Computed values

Compound  Case  Functional  Remark  Oxygen-17 quadrupolar coupling C_Q [MHz]  Asymmetry parameter of the nuclear quadrupole interaction
amorphous InGaZnO4  O atom (bonded to 2 In and 2 Zn; 3.08 Å from the defect) at interstitial H (charge -1; as a hydroxyl; nearest metals Ga at 2.2 Å, Zn at 2.3 Å, Ga at 2.7 Å, Ga at 2.7 Å and In at 3.0 Å)  r²SCAN  such values missed their lab check; a learned potential made the glass; metals trap two of the electrons, and in HSE06 such forms are almost never as stable as charge +1  1.84  0.82